DFT results

- cubic Cs2CaCdBr6 [No. 225]: GGA-PBEsol one-third of the trace of the high-frequency dielectric tensor 3.489, directionally averaged long-wavelength refractive index 1.868, birefringence Δn (n_e − n_o) 0.000
- tetragonal LaLuV2O8 [No. 119]: GGA-PBEsol one-third of the trace of the high-frequency dielectric tensor 4.396, lattice thermal conductivity (κ_xx + κ_yy + κ_zz)/3 at 300 K 3.861 W/mK, lattice thermal conductivity perpendicular to the c axis at 300 K 3.638 W/mK, c-axis phonon thermal conductivity κ_ph at T = 300 K 4.309 W/mK, orientation-averaged phonon thermal conductivity at 300 K for isotopically pure material 3.864 W/mK, directionally averaged long-wavelength refractive index 2.097
- tetragonal HfSi3C4 [No. 115]: r²SCAN (remark: doubtful) one-third of the trace of the high-frequency dielectric tensor 8.581, directionally averaged long-wavelength refractive index 2.929
- BaSr3Mg2SbAs3 [Cm]: r²SCAN (remark: doubtful) one-third of the trace of the high-frequency dielectric tensor 7.914, directionally averaged long-wavelength refractive index 2.813
- B6As3PSb2 [P1]: r²SCAN one-third of the trace of the high-frequency dielectric tensor 9.956, directionally averaged long-wavelength refractive index 3.155
- rhombohedral Rb2BaSnI6 [No. 146]: r²SCAN one-third of the trace of the high-frequency dielectric tensor 3.578, directionally averaged long-wavelength refractive index 1.892, birefringence Δn (n_e − n_o) -0.004
- tetragonal ordered Sr0.5Ba0.5TiN2 [No. 99]: GGA-PBEsol (remark: doubtful) one-third of the trace of the high-frequency dielectric tensor 9.994, lattice thermal conductivity (κ_xx + κ_yy + κ_zz)/3 at 300 K 6.943 W/mK, lattice thermal conductivity perpendicular to the c axis at 300 K 7.852 W/mK, c-axis phonon thermal conductivity κ_ph at T = 300 K 5.125 W/mK, orientation-averaged phonon thermal conductivity at 300 K for isotopically pure material 6.985 W/mK, directionally averaged long-wavelength refractive index 3.161
- tetragonal ordered Mg0.5Zn0.5BeSe2 [No. 82]: GGA-PBEsol one-third of the trace of the high-frequency dielectric tensor 6.109, directionally averaged long-wavelength refractive index 2.471, birefringence Δn (n_e − n_o) -0.036
- hexagonal ordered Mo0.25W0.75N2 [No. 187]: r²SCAN one-third of the trace of the high-frequency dielectric tensor 13.60, directionally averaged long-wavelength refractive index 3.688
- hexagonal CaO [No. 186]: EV93 one-third of the trace of the high-frequency dielectric tensor 3.113, directionally averaged long-wavelength refractive index 1.764, birefringence Δn (n_e − n_o) 0.009 [experimental value: CaO (Fm-3m): electronic permittivity = 3.28 (square of refractive index); CaO (cubic, Fm-3m): refractive index = 1.837 (293 K)]
- monoclinic ordered SrSiAs0.5P1.5 [No. 5]: HLE16 one-third of the trace of the high-frequency dielectric tensor 7.984, directionally averaged long-wavelength refractive index 2.826
- rhombohedral SrAg6F8 [No. 148], uniaxial strain ε = +1.5% along [1-100]: r²SCAN (remark: doubtful) one-third of the trace of the high-frequency dielectric tensor 3.389, directionally averaged long-wavelength refractive index 1.841